First-principles data

Task: estimate the GGA-PBEsol result for thortveitite-type In2Ge2O7 (C2/m) (+1.5% biaxial strain in the (001) plane).
Answer: strain energy per atom 2.973 meV/atom and mean in-plane stress (negative in compression) 2.609 GPa

Q: What does PET-OMAD-S+D3(BJ) (machine-learned potential) give for MoSTe (R3m) (-1.5% biaxial strain in the (0001) plane)?
A: The strain energy per atom is 7.618 meV/atom and the mean in-plane stress (negative in compression) is -3.723 GPa.

Task: estimate the PET-OMAD-S (machine-learned potential) result for Hf2TiNbN4 (Pmn21) (+1% biaxial strain in the (001) plane).
Answer: strain energy per atom 3.431 meV/atom and mean in-plane stress (negative in compression) 5.084 GPa

Task: estimate the PET-OMat-S (machine-learned potential) result for ordered CeTe₀.₅S₀.₅ (P4/mmm) ((100) in-plane biaxial strain of -1%).
Answer: strain energy per atom 1.635 meV/atom and mean in-plane stress (negative in compression) -0.947 GPa

Q: What does Stillinger-Weber (force field) give for Zn5SSe4 (R3m) (+1% biaxial strain in the (0001) plane, other dimensions held)?
A: The strain energy per atom is 2.143 meV/atom and the mean in-plane stress (negative in compression) is 1.522 GPa.

Task: estimate the PET-OMAD-S (machine-learned potential) result for TaW₃ intermetallic (Pm-3n) ((110) in-plane biaxial strain of +2%, no out-of-plane cell relaxation).
Answer: strain energy per atom 23.62 meV/atom and mean in-plane stress (negative in compression) 11.01 GPa

Q: What does rigid-ion Morse (force field) give for TiSn₂Si₃O₁₂ (P2) ((100) in-plane biaxial strain of +2%, no out-of-plane cell relaxation)?
A: The strain energy per atom is 1.763 meV/atom and the mean in-plane stress (negative in compression) is 0.847 GPa.

Q: What does MACE-MPA-0 (machine-learned potential) give for FeNiBi₂ intermetallic (Cmmm) (under uniaxial strain of +2.4% in the [100] direction, other dimensions fixed)?
A: The strain energy per atom is 4.256 meV/atom and the uniaxial stress (+ tensile, − compressive) is 2.652 GPa.